Calculated properties

When PdGaSb [F4̄3m] is calculated with DFT-r2SCAN, the permittivity at 633 nm (ε1) is 5.7 and the permittivity at 633 nm (ε2) is 24.
When Mg₂Ir [I4/mmm] is calculated with DFT-r2SCAN, the permittivity at 633 nm (ε1) is -6.7 and the permittivity at 633 nm (ε2) is 15.
We ran DFT-r2SCAN on La₆GaSi₂ [Immm] and found that its permittivity at 633 nm (ε1) is -2.8 and its permittivity at 633 nm (ε2) is 22.
We ran DFT-r2SCAN on Rh₂PtZn₃ [P4/mmm] and found that its permittivity at 633 nm (ε1) is -2.7 and its permittivity at 633 nm (ε2) is 18.
We ran DFT-r2SCAN on tetragonal Heusler Rh₂CoSb and found that its permittivity at 633 nm (ε1) is 6.6 and its permittivity at 633 nm (ε2) is 24.
When Zr₅Ti₅Ge₆ [Amm2] is calculated with DFT-r2SCAN, the permittivity at 633 nm (ε1) is 7.6 and the permittivity at 633 nm (ε2) is 25.
We ran DFT-r2SCAN on Ca₃Cu₆Sn₅ [Immm] and found that its permittivity at 633 nm (ε1) is -4.3 and its permittivity at 633 nm (ε2) is 18.
When UNi₂B₂C [I4/mmm] is calculated with DFT-r2SCAN, the permittivity at 633 nm (ε1) is -1.8 and the permittivity at 633 nm (ε2) is 19.
We ran DFT-r2SCAN on LaRhPt [P6̄m2] and found that its permittivity at 633 nm (ε1) is 6.1 and its permittivity at 633 nm (ε2) is 34.
We ran DFT-r2SCAN on RbAlSi [P4/nmm] and found that its permittivity at 633 nm (ε1) is 14 and its permittivity at 633 nm (ε2) is 7.4.
We ran DFT-r2SCAN on Mg8Ir [I4/mmm] and found that its permittivity at 633 nm (ε1) is -14 and its permittivity at 633 nm (ε2) is 21.
We ran DFT-r2SCAN on PdPtGa₄ [P4/mmm] and found that its permittivity at 633 nm (ε1) is -14 and its permittivity at 633 nm (ε2) is 6.5.